First-principles data

We ran DFT-r2SCAN on Sn₂TiO₄ (space group P4₂/mbc) (+1.5% biaxial strain in the (001) plane) and found that its strain normal to the (001) plane is -0.552 %.
When Ag2Bi2ZrO4Se2 (space group I4/mmm) (-0.75% biaxial strain in the (001) plane) is calculated with DFT-r2SCAN, the strain normal to the (001) plane is 0.585 %.
We ran DFT-PBEsol on PuSe2 (space group P4/nmm) (+0.5% biaxial strain in the (001) plane) and found that its strain normal to the (001) plane is -0.330 %.
We ran DFT-r2SCAN on CaLaSe₂ (space group P4/mmm) (-1.5% biaxial strain in the (001) plane) and found that its strain normal to the (001) plane is 0.406 %.
When Au₅Al (space group P4/mmm) (+1.6% biaxial strain in the (001) plane) is calculated with DFT-r2SCAN, the strain normal to the (001) plane is -1.634 %.
We ran DFT-PBEsol on AgCo₄ (space group I4/m) (+1.5% biaxial strain in the (001) plane) and found that its strain normal to the (001) plane is -2.037 %.
When Sn₄Ta₄TeSe₃ (space group I4mm) (-1% biaxial strain in the (001) plane) is calculated with r2SCAN+D3(BJ), the strain normal to the (001) plane is 0.405 %.
We ran DFT-PBEsol on Li₂CN₂ (space group I4/mmm) (-1% biaxial strain in the (001) plane) and found that its strain normal to the (001) plane is 0.624 %.
When scheelite LuVO₄ (-0.8% biaxial strain in the (001) plane) is calculated with DFT-HSE06, the strain normal to the (001) plane is 0.752 %.
When Ga₂Al₂NAs₃ (space group P-4m2) (+2.25% biaxial strain in the (001) plane) is calculated with DFT-r2SCAN, the strain normal to the (001) plane is -2.190 %.
We ran DFT-PBEsol on YMnFeGe₂ (space group I-4m2) (+0.75% biaxial strain in the (001) plane) and found that its strain normal to the (001) plane is -0.783 %.
We ran DFT-r2SCAN on Mg4Sc6HfZr (space group I4/mmm) (-2% biaxial strain in the (001) plane) and found that its strain normal to the (001) plane is 2.837 %.
When Cs₂HI (space group P4/mbm) (+1% biaxial strain in the (001) plane) is calculated with DFT-r2SCAN, the strain normal to the (001) plane is -0.320 %.
When LiNbPt₂ (space group P4/mmm) (+2% biaxial strain in the (001) plane) is calculated with DFT-r2SCAN, the strain normal to the (001) plane is -2.446 %.
When In₂AlSe₄ (space group I-4) (-1.5% biaxial strain in the (001) plane) is calculated with DFT-r2SCAN, the strain normal to the (001) plane is 2.322 %.
When Sc₅Co₄Pd (space group P4/mmm) (-2% biaxial strain in the (001) plane) is calculated with DFT-r2SCAN, the strain normal to the (001) plane is 1.610 %.
When MgRuCo₂C (space group P4/mmm) (+3% biaxial strain in the (001) plane) is calculated with DFT-PBEsol, the strain normal to the (001) plane is -1.154 %.
We ran DFT-r2SCAN on Sr₂CaRuO₆ (space group I4/m) (-0.8% biaxial strain in the (001) plane) and found that its strain normal to the (001) plane is 0.556 %.
When V₅Se₄ (space group I4/m) (+1.5% biaxial strain in the (001) plane) is calculated with DFT-r2SCAN, the strain normal to the (001) plane is -1.019 %.
When TaRuCo₂ (space group I4/mmm) (-1.6% biaxial strain in the (001) plane) is calculated with DFT-r2SCAN, the strain normal to the (001) plane is 1.458 %.
When Co₅AlCu (space group I4mm) (-0.8% biaxial strain in the (001) plane) is calculated with DFT-PBEsol, the strain normal to the (001) plane is 1.276 %.
When ScTiPd₆ (space group P4/mmm) (-1% biaxial strain in the (001) plane) is calculated with DFT-r2SCAN, the strain normal to the (001) plane is 1.254 %.
When In₃GaAs₃P (space group P4/mmm) (+2.4% biaxial strain in the (001) plane) is calculated with DFT-r2SCAN, the strain normal to the (001) plane is -1.109 %.
We ran DFT-PBEsol on Sc₃CoPt₂ (space group P4/mmm) (+1.5% biaxial strain in the (001) plane) and found that its strain normal to the (001) plane is -1.762 %.